At the BLYP level, intermetallic TiMo (No. 59) shows a density of states within about 0.2 eV of the Fermi energy of 0.989 states/eV per atom.